Si-terminated TaSi₂(101̄2) with one Ta atom 3.3 Å below the surface replaced by Mo / rev-vdW-DF2 / d_min(Mo–Ta) 3.22 Å